First-principles data

Ni<sub>2</sub>CoPtB<sub>2</sub> [Fmm2] by MS2 (remark: doubtful: it includes the strain energy of another functional's geometry) -> formation energy -0.14 eV/atom
Mg3Cd4SeTe6 [Cm] by PBE+D3 -> formation energy -0.60 eV/atom
Pb2SnTiO6 [P4mm] by DFT (r2SCAN) (remark: doubtful: it includes the strain energy of another functional's geometry) -> formation energy -2.03 eV/atom
Sn<sub>2</sub>GeSeTe<sub>2</sub> [P3m1] by rSCAN (remark: doubtful: it includes the strain energy of another functional's geometry) -> formation energy -0.22 eV/atom
AlBNAs [R3m] by revPBE+D3(BJ) (remark: doubtful: it includes the strain energy of another functional's geometry) -> formation energy -0.56 eV/atom
ZnEuGe [P6<sub>3</sub>/mmc] by PBE+U -> formation energy -0.53 eV/atom
RuFe<sub>7</sub> [P-6m2] by SCAN (remark: doubtful: a missing or small moment may come from starting with too little spin, or none) -> formation energy 0.46 eV/atom
AlIn<sub>3</sub>N<sub>4</sub> [R3m] by MACE-MPA-0 (machine-learned potential) -> formation energy -0.24 eV/atom
NbY [R-3m] by DFT (r2SCAN) -> formation energy 0.52 eV/atom
Ba3Pb2O7 [I4/mmm] by MACE-MPA-0+D3(BJ) (machine-learned potential) -> formation energy -2.10 eV/atom
AgCsO [I4/mmm], initial structure: I4/m by SevenNet-l3i5 (machine-learned potential) -> formation energy -0.78 eV/atom
In<sub>3</sub>GaN<sub>4</sub> [P-43m] by DFT (r2SCAN) -> formation energy -0.19 eV/atom
GaAlSc<sub>2</sub>N<sub>4</sub> [P-1], P-1 ordering, 80% unlike pairs by PET-OMat-S (machine-learned potential) -> formation energy -1.23 eV/atom
AlInPt [F-43m] by DFT-PBE -> formation energy -0.59 eV/atom
Ni<sub>3</sub>Pt<sub>2</sub>Ge<sub>2</sub>Si<sub>3</sub> [P3m1] by TPSS (remark: doubtful: it includes the strain energy of another functional's geometry) -> formation energy -0.06 eV/atom
Si<sub>3</sub>Ge<sub>3</sub>N<sub>8</sub> [C2] by DFT-PBEsol -> formation energy -0.66 eV/atom